DFT results

At the vdW-DF level, Cd5SSeTe3 [#160] (21% unlike-species pairs, R3m ordering) (remark: doubtful: it includes the strain energy of another functional's geometry) shows a formation energy from the elements of -0.5 eV per atom. According to r²SCAN, Mg2Zr2CoPdIn2 [#115] has a formation energy from the elements of -0.3 eV per atom.